Calculated properties

| Crystal | Symmetry | Case | Method | Remark | Result |
|---|---|---|---|---|---|
| otherwise H-terminated Si(110) | - | reaction SiH3CH3(g) → SiH3* + CH3* (dissociative adsorption) at two top atoms that surface each other across a trough (bare Si and bare Si), in-plane supercell area 1.25 nm² | r2SCAN+rVV10 | - | R(Si-Si) in the transition-state geometry, new bond 3.01 angstrom; d(C–Si) at the TS (bond formed) 2.14 angstrom; R(Si-C) in the transition-state geometry, bond broken 2.07 angstrom; lower bound on the imaginary frequency of the transition state 311 1/cm |
| (101) face of alpha-cristobalite SiO2 carrying 4.9 hydroxyls per square nanometre as single silanols | - | C atom (bonded to 3 H and C; one of 6 alike) of intact adsorbed Al(OiPr)3, surface concentration Γ = 0.61 nm⁻² | PBEsol ΔSCF on r2SCAN+rVV10 geometries | its lab check passed, but had no case like this | BE(C 1s) relative to E_vac of the surface prior to adsorption (single-line experimental calibration) 289.77 eV |
| reaction Rh(EtCp)(cod)* → Rh(cyclo[C(CHCH3)CHCHCHCH])(cod)* + H* on Rh(111) | - | cod: 1,5-cyclooctadiene | RPBE//rev-vdW-DF2 | this method puts whole depositions too far uphill | ΔE_rxn (species adsorbed separately) -0.56 eV |
| cubic RuAl | #221 | vacancy-mediated migration of Mn, substitutional on the Al site, paired with V_Al | DFT (r2SCAN) | not checked against measurements; activation energies built on it missed their lab check | Em (3D) 4.17 eV; maximum saddle-point energy of the dopant-moving jumps, with the lowest dopant–vacancy pair as zero 4.17 eV |
| bare TiSi2 (001) substrate (C54 phase) | - | C atom (bonded to 2 H, C and S) of intact adsorbed BuSH, surface concentration Γ = 0.64 nm⁻² | r2SCAN+rVV10 | the thin slab distorts; the surface is metastable, as it has a lower form | d_C-H 1.09 angstrom; bond distance R(C–C) 1.52 angstrom; d_C-S 1.84 angstrom; z − z(top heavy atom of the adsorbate-free surface) 3.4 angstrom |
| decomposition of surface-bound CH3NHC to surface-bound CH3NC and hydrogen adatom on W(110) | - | - | non-spin-polarized r2SCAN+rVV10//rev-vdW-DF2 | the same calculation in rev-vdW-DF2 missed its lab check; these minima needn't be the lowest | forward barrier height from the neighboring reactant-side minimum to the saddle point 1.138 eV; reverse barrier from the local minimum just after the transition state 1.742 eV |
| chlorotrimethylsilane on the bare InP(110) surface | - | adsorbed without dissociation, 0.68/nm² | r2SCAN+rVV10 | - | adsorbate net charge from Bader analysis 0.02 e; ΔE_vac on adsorption -0.76 eV |
| oxygen vacancy (V_O) close to the interface between amorphous SiO2 and amorphous InGaZnO4 (model 2) | - | 6.6 Å into the amorphous InGaZnO4 from interface 1, total charge 0, reaction: the O vacancy + H2 → 2 H on its cations | HSE06 + transition-state theory with a kT/h prefactor | one path at one site in one model; not checked against measurements | log10 of the ZPE-corrected forward rate constant in s⁻¹ at 125 °C -2.1; log10 of the ZPE-corrected forward rate constant in s⁻¹ at 400 °C 4.3; log10 of the reverse-reaction rate per second with zero-point vibrational energy correction, 125 °C -11.1; log10 of the reverse-reaction rate per second with zero-point vibrational energy correction, 400 °C -1.1 |